Calculated properties

Task: estimate the RPBE ΔSCF on r²SCAN+rVV10 geometries result for a C atom (bonded to O and Co, and to Ru of the surface; one of 2 alike) of intact adsorbed dicobalt hexacarbonyl tert-butylacetylene on bare RuAl(110) (coverage 1.00 per nm²) (remark: not checked against measurements; partly dissociated, with a bond stretched by over 18%; at best metastable, as a reacted form is lower).
Answer: core-level C 1s binding-energy shift (relative to C bonded to O and Co in gaseous CCTBA, a mean over 6 such atoms, after adding the adsorbate-free surface's work function) -3.14 eV

Q: What does r²SCAN+rVV10 give for Mg/Hf co-doped rocksalt Al$_{0.67}$Sc$_{0.33}$N with 4.17% Mg and 4.17% Hf on the cation sites (zero external stress, random alloy modelled by one Al$_{28}$Sc$_{16}$Hf$_2$Mg$_2$N$_{48}$ SQS)?
A: The average effective coordination number of Hf is 5.9, the average first-shell bond length of Hf is 2.150 Å, the average effective coordination number of N is 5.8 and the average first-shell bond length of N is 2.112 Å.

Task: estimate the DD-PBE0 on HSE06 geometries result for In on Hf's site next to N on O's site in monoclinic HfO2 [P21/c] (charge +1, spin 1/2, on the O site with 3 Hf at a mean 2.08 Å, about C1 symmetry, nucleus: In with 6 O at 2.09 to 2.31 Å, part of the defect, 3.1 Å from the atom with the most spin).
Answer: quadrupolar coupling constant C$_Q$ of ¹¹⁵In 186 MHz and spin-up minus spin-down electron count in the atom's Voronoi cell 0.000 electrons

Task: estimate the HISS result for a F substitutional on O (FO) in bromellite (BeO) (net magnetization 1 μB (q = -2), 0 μB (q = -3), metastable geometry for q = -3) (remark: one charge is never the lowest (negative U); such barriers missed their lab check, and real ones can be far lower).
Answer: classical electron-capture energy barrier from the crossing of the configuration-coordinate curves, initial charge -2 0.12 eV and nonradiative electron capture barrier in the Marcus approximation, charge state -2 before capture 0.07 eV

Q: What does DD-r²SCAN give for Ta in an interstitial position (Ta$_{\mathrm{i}}$) in β-Si$_3$N$_4$ (spin-polarized, total moment 2 μB at charge state +3 and 3 μB at charge state +2) (remark: such values missed their lab check)?
A: The luminescence band width at 0 K for capture of an electron by the defect with charge +3 is 0.52 eV and the photoluminescence linewidth at 0 K for recombination of a valence-band hole with the defect in charge state +2 is 0.52 eV.

Task: estimate the binary-encounter-Bethe (BEB) theory on G0W0 levels//ωB97X-D3(BJ) result for gaseous Ru(OAc)2 (name: bis(acetato)ruthenium) (remark: not checked against measurements).
Answer: total electron-impact ionization cross section Q$_{ion}$(10 eV) 0.291 Å², total electron-impact ionization cross section Q$_{ion}$(12 eV) 1.05 Å², total electron-impact ionization cross section Q$_{ion}$(15 eV) 3.02 Å², total electron-impact ionization cross section Q$_{ion}$(20 eV) 7.38 Å², total electron-impact ionization cross section Q$_{ion}$(30 eV) 14.0 Å² and total electron-impact ionization cross section Q$_{ion}$(50 eV) 20.0 Å²

Task: estimate the HSE06 hybrid DFT result for a Mn substitutional on Ge (MnGe) in cristobalite-like GeSe$_2$ [I$\bar{4}$2d, no. 122] (using elemental reference phases for the atomic chemical potentials) (remark: a hybrid suits this metal reservoir poorly; not checked against measurements).
Answer: formation energy with the Fermi level at midgap -0.48 eV, energetically most favorable charge state, Fermi level halfway between VBM and CBM -1 e, E$_f$(q = 0, E$_F$ = E$_{VBM}$) 0.20 eV, E$_f$(q = -1, E$_F$ = E$_{VBM}$) 0.75 eV and E$_f$(q = -2, E$_F$ = E$_{VBM}$) 2.06 eV

Task: estimate the ωB97M-V/SMD//B3LYP-D4 result for the second intermediate in the aqueous cleavage of the Si-Si bond of SiH(OH)2-SiH3 (a cluster model of silicon) by HF2⁻ with NH4⁺ (3 further explicit waters, etchant at 1 mol/L, its parts already together, associative path; at this point: with the bond broken and a new group on the center).
Answer: IAO partial charge of the central Si 1.72 e, IAO charge on the leaving Si -0.20 e and Si–F Wiberg index for the newly created bond 0.61

Q: What does RPBE//r²SCAN+rVV10 give for the etch step *Ga + *OH + HF(g) + H2O(g) → *Ga-F + H2O(g) + H2O(g) (HF turning OH into H2O, with H2O as the proton's relay) on hydroxylated β-Ga2O3(010), with 5.8 terminal OH and 5.8 bridging OH per nm² (1.37 nm² cell) (remark: not checked against measurements; a better way to the gas may need less)?
A: The product desorption energy (total for both gas molecules) is 0.95 eV.

Q: What does r²SCAN+rVV10 give for a lone Fe ad-atom on Ir(111) (without surface reaction) (remark: this method missed its lab check)?
A: The adatom binding energy E$_b$, free-atom reference (positive = bound) is 4.51 eV.

Task: estimate the r²SCAN+rVV10//rev-vdW-DF2 result for Me-amd adsorbed on Si-terminated NiSi2(111) precovered with 15.6 Ni per nm² (1.15 nm² cell, Me-amd: N,N'-dimethylacetamidinate) (remark: the same calculation in rev-vdW-DF2 missed its lab check on clean surfaces).
Answer: energy of formation from CH$_4$(g), NH$_3$(g) and H$_2$(g) 3.46 eV and adsorption energy difference from the bare surface (positive if weaker) -0.02 eV

Q: What does ωB97M-V/SMD//B3LYP-D4 give for aqueous-phase scission of the silicon–nitrogen bond in Si(NH$_2$)$_3$-N(CH$_3$)SiH$_3$ (a molecular model for SiCN) by H$_3$PO$_4$ (1 M etchant, 3 more waters treated explicitly, associative channel) (remark: this method missed its lab check; the change with temperature is unreliable; probably overstates the barrier, as another protonated group would leave first; ωB97M-V's Si-N barriers are far below those from measured etch rates)?
A: The largest free energy barrier at 80 °C measured from the reactants or any preceding on- or off-pathway minimum is 63.3 kJ mol⁻¹, the decadic logarithm of the Eyring–Polanyi rate per bond in s⁻¹ at 80 °C with etchant at 1 mol dm⁻³ is 3.5, the largest free energy barrier at 160 °C measured from the reactants or any preceding on- or off-pathway minimum is 65.0 kJ mol⁻¹ and the decadic logarithm of the Eyring–Polanyi rate per bond in s⁻¹ at 160 °C with etchant at 1 mol dm⁻³ is 5.1.

Q: What does r²SCAN molecular dynamics give for one impact of a neutral 50 eV Ar atom on Si(111) carrying a monolayer of CH$_3$, one on every top Si (normal incidence, trajectory passing 1.03 Å from a H atom 2.3 Å above the top and 1.30 Å from a H atom 2.3 Å above the top, slab at 0 K, depth measured down from the host's highest atom, negative above it) (remark: one trajectory, not a mean)?
A: The nearest-neighbor distance d$_{NN}$ of the projectile at 27.5 fs is 2.27 Å, the nearest-neighbor distance d$_{NN}$ of the projectile at 32.2 fs is 2.18 Å, the nearest-neighbor distance d$_{NN}$ of the projectile at 54.1 fs is 2.07 Å, the nearest-neighbor distance d$_{NN}$ of the projectile at 62.1 fs is 1.52 Å, the nearest-neighbor distance d$_{NN}$ of the projectile at 88.6 fs is 2.37 Å and the nearest-neighbor distance d$_{NN}$ of the projectile at 187.4 fs is 2.71 Å.

Q: What does r²SCAN+rVV10 give for the reaction In(CH3)2* → InCH3* + CH3* (decomposition of an adsorbed fragment; the group's CH3 moves to a surface In atom that is three or more bonds from its site, and its In atom bonds to a surface N atom that is two bonds from its site) at two bonded surface atoms (In-H and N-In(CH3)2) on otherwise clean InN(10-10) (1.61 nm² cell) (remark: the surface rearranged as it relaxed)?
A: The Bader net atomic charge on the reacting N atom, transition state is -1.57 e and the Bader net atomic charge on the reacting C atom, transition state is -0.53 e.

Q: What does ωB97X-D3(BJ) give for the product complex of the gas-phase abstraction Cu(Me-amd) + O → Cu(CH3NC(CH3)NCH2) + OH (triplet; Me-amd: N,N'-dimethylacetamidinate)?
A: The carbon–hydrogen distance for the bond that the reaction cleaves is 5.13 Å, the Mayer bond order of the C–H bond broken in the reaction is 0.00, the O–H distance (bond formed in the reaction) is 0.96 Å and the Mayer bond order for the oxygen–hydrogen bond established in the course of the reaction is 0.96.

Task: estimate the DFT (PBEsol) result for the band of the O-H stretch of weakly hydrogen-bonded OH bonded to two Al (the highest in wavenumber of 3 such; 2 modes per cell) at the reacting site after the step Ru(dmbd)(CO)3 → Ru(dmbd)(CO)2* + CO (dmbd = 2,3-dimethylbutadiene) on hydroxyl-covered (0001) face of alpha-Al$_2$O$_3$ with 15.3 bridged OH groups/nm² (computational cell 1.4 nm² in area) (remark: the product may have lower forms).
Answer: d$_{avg}$ of the bonds involved in the stretching mode 0.969 Å

Q: What does rev-vdW-DF2 give for the band of the wag of CH2 bonded to three Ru (one mode per cell) at the reacting site after the step Me* → CH2* + H* (earlier: Me is adsorbed alone) on clean Ru(0001) (computational cell 1.0 nm² in area) (remark: not checked against measurements; the product may have lower forms)?
A: The infrared band strength per cell for out-of-plane polarisation is 0.0 km/mol.

Q: What does r²SCAN molecular dynamics give for the recoil ejection of Ga(OH) from the surface of OH,H-passivated GaN(10$\bar{1}$0) (1 OH per outermost Ga, 1 H per outermost N) (COM kick to Ga(OH) along the outward normal, E$_{recoil}$ = 12.06 eV, 3 Ga-N bonds to slab, group's Ga at depth 2.15 Å from topmost atom, A$_{cell}$ = 0.99 nm², T = 0 K, one run)?
A: The perpendicular kinetic energy E$_⊥$ of Ga(OH) at 139.3 fs is 0.89 eV.

Task: estimate the r2SCAN meta-GGA result for interstitial Rh in amorphous TeO$_2$ (charge +1, Fermi level at the gap centre, ⟨lowest-energy site⟩ averaged over the simulation cells) (remark: not checked against measurements; a learned potential made the glass).
Answer: E$_{sol}$ vs. bulk Rh 0.94 eV and solution energy relative to a free rhodium atom -4.47 eV

Q: What does HSE06 hybrid DFT give for a Cr substitutional on Sn (CrSn) in rutile SnO$_2$ [P4$_2$/mnm, no. 136] (charge -1, spin 3/2, about D2h symmetry, nucleus: O with 1 Cr at 2.02 Å and 2 Sn at 2.03 to 2.04 Å, 2.02 Å from the atom with the most spin, mean of 4 alike)?
A: The p contribution to the site's PAW-sphere spin magnetisation is -0.006 electrons.

Q: What does LAK on r²SCAN geometries give for an O atom (bonded to 2 In and 1 Ga at 2.00 to 2.18 Å) in amorphous In-Ga-Zn oxide (In:Ga:Zn = 3:2:1) (defect-free, quenched sample 8) (remark: such values missed their lab check; a learned potential made the glass)?
A: The NQCC C_Q for ¹⁷O is 4.59 MHz.

Task: estimate the TASK result for an N vacancy with added H near the interface of Si$_3$N$_4$ on the polar faces of GaN (depth 5.1 Å in a-Si$_3$N$_4$ from interface 1 with the Ga face (0001) of GaN) (remark: one site in one model; shallow levels aren't counted; the passivant doesn't stay bonded at the defect; includes a wider rearrangement of the stack; its rebonding leaves an atom further out short of a bond; its depth differs with its charge).
Answer: stable defect charge at E$_F$ − E$_V$ = 0, with E$_V$ that of GaN 2 e and lowest-energy charge state with the Fermi level at the GaN CBM 0.00 e

Q: What does HSE06 hybrid DFT give for boron on the silicon site near the Si$_4$O$_5$N$_2$/silicon(001) interface (at a depth of 1.5 Å in amorphous Si$_4$O$_5$N$_2$ from interface 2, with 1 N and 3 O nearest neighbors) (remark: one site in one model; shallow levels aren't counted)?
A: The charge state of lowest formation energy over the whole Si band gap is -1 e.

Task: estimate the r2SCAN meta-GGA result for the Al–vacancy complex (AlSc–VO) in cubic Sc$_2$O$_3$ (charge state +2, at the Sc site coordinated by 6 O at 2.08–2.16 Å) (remark: such values missed their lab check, which had only other elements).
Answer: Sc 2p binding energy shift from the defect-free crystal in the initial-state approximation, for one atom 2.8 Å from the defect centre (lower value of 2 site types at this distance) 0.36 eV, initial-state Sc 2p core-level shift (CLS, binding-energy scale) from pristine bulk for one atom in the shell 2.8 Å from the defect center, higher in value of the shell's 2 site classes 0.44 eV, Sc 2p E$_B$(defective) − E$_B$(pristine) in the initial-state picture for an atom 3.2 Å from the defect centre 0.37 eV, Sc 2p E$_B$(defective) − E$_B$(pristine) in the initial-state picture for an atom 3.5 Å from the defect centre 0.49 eV and average change in scandium 2p binding energy from its perfect-crystal value for 2 atoms 3.6 Å from the defect center (initial-state approximation) 0.60 eV

Task: estimate the DFT (PBEsol) result for Ar at the Σ13 (510)[001] symmetric tilt grain boundary in bcc Mo (Γ = 1/0.76 atoms/nm²) (remark: only its sign in r2SCAN was checked against measurements).
Answer: Rice-Wang embrittlement energy per solute atom, signed negative for embrittlers and positive for cohesion enhancers, solute not redistributed after cleavage -5.58 eV

Q: What does DD-r²SCAN give for Al on Ge's site next to a vacancy of O in α-quartz GeO2 [P3121] (in its lowest form at each charge) (remark: the supercell may bias an open shell's anisotropy; not checked against measurements)?
A: The rate of change of formation energy with (001) in-plane biaxial tensile strain at charge 0 is -16 meV/%, the strain derivative of the defect formation energy for uniaxial stress along [100] (tensile strain positive), charge state 0, minimum over defect orientations is -40 meV/% and the maximum ∂E$_{form}$/∂ε over orientations, uniaxial tension along [100] with lateral relaxation, charge state 0 is 28 meV/%.

Q: What does rev-vdW-DF2 give for an ordered monolayer of C6H6O (R-OH → RO* + H*, R = phenyl, H* on a surface anion) on uncoated RuO$_2$(110) substrate (molecules packed at 2.55 per nm², 1 to a cell) (remark: this kind of calculation missed its lab check; r2SCAN+rVV10's magnetism here may be an artefact; such tilts were far too large; without spin, though the layer may be magnetic)?
A: The off-normal tilt of the molecular chains is 62 degrees.

Task: estimate the r²SCAN+rVV10//rev-vdW-DF2 result for the Al(CH$_3$CH(CH$_2$)CH$_3$)3Cl* → Al(CH$_3$CH(CH$_2$)CH$_3$)2Cl* + CH$_3$CH(CH$_2$)CH$_3$* step on Al-terminated ZrAl$_3$(110) in the D0₂₃ (tI16) structure (remark: this method puts whole depositions too far uphill).
Answer: ΔE$_r$ (each adsorbed species calculated separately) -0.62 eV

Q: What does DFT (PBEsol) give for Mg diffusion along the coincidence interface of Cu(111) with bcc Ta(110) (surface cell ratio 14:10, misorientation 10.2°, Ta strain ε1 = 3.1%, ε2 = -2.7%) (remark: the same calculation in r2SCAN missed its lab check; an idealized interface)?
A: The segregation energy referenced to the solute's lowest-energy site in bulk Cu (negative values favor segregation) is -0.17 eV.

Q: What does PBEsol on r²SCAN geometries give for a Ti vacancy (in the electrode's outer plane; nearest its centre are C at 2.1 Å, O at 2.2 Å and Ti at 2.8 Å) in a stack of amorphous HfO$_2$ sandwiched between Ti$_3$AlC(001) electrodes (remark: atoms' shifts narrowly missed their lab check; one small model of the interface; the stack's own moments are left out)?
A: The defect-induced initial-state O 1s CLS of a single atom at 3.9 Å from the centre of the defect is -0.03 eV and the defect-induced initial-state Ti 2p CLS of a single atom at 4.0 Å from the centre of the defect is 0.01 eV.

Q: What does r²SCAN+rVV10 give for an adatom of Cr on free-standing monolayer 1T-HfS2 (remark: not checked against measurements)?
A: The binding energy of the free neutral atom to the sheet (positive if bound) is 2.41 eV.

Task: estimate the r²SCAN+rVV10 result for the reaction Si-O + NH3 → Si-NH2 + H-O of one molecule with one Si-O bond in vitreous HfSiO$_4$ (mean value for 3 representative bonds) (remark: barely checked against measurements; a learned potential made the glass; probably about 0.2 eV too low, to judge by coupled cluster on molecules; the search is unsure in glasses with a metal; at some sites the attacked bond doesn't fully break; the search may have missed a lower form; includes the molecule's move from another atom, where it may react more easily; at some sites a higher saddle may lie on the way).
Answer: barrier to reaction from the molecule's energetically most favourable state beside the bond 2.41 eV